With HSE06, we obtain for RbTlPdF₃Br (Pm, monoclinic) (-2% biaxial strain parallel to (001)) a computed VBM–CBM gap of 2.8 eV.